First-principles data

## PdNiSn4 (P4/mmm), (101) surface, 14.6 Å film
HISS results
work function: 4.4 eV

## Co3NiB4 (Pm)
r2SCAN results
transverse speed of sound in a polycrystal: 4.445 km/s
elastic Debye temperature: 749.5 K

## Ga2SbBi (P-4m2, no. 115), neutral antimony-on-bismuth antisite defect, relative to the pure elements, supercell of 32 atoms
r2SCAN results
formation energy: -0.4 eV

## Ca2MgIn6 intermetallic (P-3m1, no. 164)
PET-OMat-S (machine-learned potential) results
formation energy: -0.3 eV per atom

## molybdenum zinc indium fluoride MoZnInF6 (P312, no. 149), (11-20)-oriented surface, film 5.5 angstroms in thickness
PBEsol results
electron affinity: 3.5 eV

## NbAu2 intermetallic (P6/mmm, no. 191)
LDA results
density of states within about 0.4 eV of the Fermi level: 0.379 states/eV per atom

## Ce2CuPtIn intermetallic (Pmc21, no. 26)
r²SCAN+D3(BJ)-ATM+SOC results
remark: doubtful: it includes the strain energy of another functional's geometry
energy of mixing from Ce2Pt2In and Ce2Cu2In in the P4/mbm structure: -23.45 meV/atom

## Fe2P2O7 (C2/m), Sb substituting for P, 1 in 6
PBEsol results
remark: doubtful: the cells may differ in a second way, such as a distortion that only some of them made, so their differences needn't come from the stated change
substitution energy: 4.0 eV

## Si6C5Ge (C222, no. 21), neutral silicon-on-germanium antisite defect, supercell of 48 atoms
evGW@r²SCAN results
calculated widest gap near the Fermi level: 0.914 eV
calculated gap between filled and empty levels: 0.914 eV

## lanthanum nickel gold antimonide La2Ni4AuSb3 (P-4m2, no. 115), neutral antimony self-interstitial, relative to the pure elements, supercell of 30 atoms
r2SCAN results
formation energy: 2.4 eV

## hafnium molybdenum carbide Hf2Mo2C3 (P-1, no. 2)
PBEsol results
density of states within about 0.4 eV of the Fermi level: 0.398 states/eV per atom

## rock-salt ZrC (Fm-3m, no. 225)
LDA results
density of states within about 0.4 eV of the Fermi level: 0.160 states/eV per atom

## FeCoPt2Ni3 intermetallic (P2/m, no. 10)
MACE-MPA-0 (machine-learned potential) results
shear modulus (Hill average): 86.23 GPa
Young's modulus (Hill average): 227.0 GPa
highest zone-centre vibration of the computed cell: 267.2 cm⁻¹
energy of mixing from Co2Pt2Ni3 and Fe2Pt2Ni3 in the R-3m structure: -13.07 meV/atom
Poisson's ratio (Hill average): 0.316
longitudinal speed of sound in a polycrystal: 5.053 km/s

## MgCdO2 (Pmmn), (010) surface, 9.0 Å film
r²SCAN+D3(BJ) results
calculated smallest direct gap: 2.163 eV

## Cr3C2 (R-3c), W substituting for Cr, 1 in 24
LDA results
remark: doubtful: it includes the strain energy of another functional's geometry
substitution energy: 0.2 eV

## LaPtGeSi (P21/m, no. 11), lead at the germanium position, 1/8 substitution
MVS results
density of states within about 0.4 eV of the Fermi level: 0.334 states/eV per atom

## Si2Te3, neutral silicon vacancy (4-fold site) in a sheet, supercell of 30 atoms
r2SCAN results
work function: 4.7 eV

## niobium carbide Nb4C5 (I4/m, no. 87)
LDA results
remark: doubtful: it includes the strain energy of another functional's geometry
formation energy: 0.0 eV per atom

## Ti3MoGa2 intermetallic (P4/mmm, no. 123)
HSE06 results
remark: doubtful: it includes the strain energy of another functional's geometry
formation energy: -0.4 eV per atom

## Al4N2PAs (Cm, no. 8)
HSE06 results
density of states within about 0.4 eV of the Fermi level: 0.056 states/eV per atom

## yttrium copper aluminum silicide Y3CuAl3Si2 (P-62m, no. 189), (10-10)-oriented surface, film 17.8 angstroms in thickness
r2SCAN results
mean distance to the nearest neighbour: 2.694 Å
distance between the film's outermost nuclei: 16.73 Å
shortest distance between two atoms: 2.593 Å

## SrAuAs (P63/mmc), neutral Sr vacancy, 24-atom cell, from the pure elements
PET-OMat-S+D3(BJ) (machine-learned potential) results
formation energy: 3.9 eV

## CsPb2Cl5 (Immm), (100) surface, 4.3 Å film
HSEsol results
ionization energy: 6.9 eV

## V8In intermetallic (C2/m, no. 12)
r2SCAN results
density of states within about 0.4 eV of the Fermi level: 1.184 states/eV per atom

## lead selenide PbSe2 (I4/mcm, no. 140), zirconium at the lead position, 1/8 substitution
r2SCAN results
remark: doubtful
substitution energy: -1.3 eV

## alpha-quartz SiO2 (P3221, no. 154), tin at the silicon position, 1/9 substitution
PBEsol results
substitution energy: 4.8 eV

## Pt2S3Se (P21/m, no. 11), 2D slab, 1-layer-thick film
HSE06+D3 results
electron affinity: 4.3 eV

## zirconium titanium gallium antimonide Zr3Ti3GaSb2 (P-62m, no. 189)
r2SCAN results
reflectance at 589 nm: 49.97 %
refractive index at 589 nm: 2.639
extinction coefficient at 589 nm: 2.803
refractive index at 193 nm: 2.036
extinction coefficient at 193 nm: 2.225

## hafnium germanide Hf2Ge (I4/mcm, no. 140), palladium at the germanium position, 12.5% Pd doping
MS0 results
remark: doubtful: the cell isn't fully relaxed
density of states within about 0.4 eV of the Fermi level: 0.608 states/eV per atom

## La3Zn2Ga (Cmmm)
r²SCAN+SOC results
density of states within about 0.4 eV of the Fermi level: 0.896 states/eV per atom

## Zn4S3Te (R3m, no. 160), neutral zinc self-interstitial, supercell of 48 atoms
PBE0 results
calculated widest gap near the Fermi level: 1.688 eV
calculated gap between filled and empty levels: 1.688 eV

## C40 CrSi2 (P6222), Au substituting for Cr, 1 in 9
PBEsol results
net spin moment of the cell: 1 μB
largest spin moment on one atom: 0.337 μB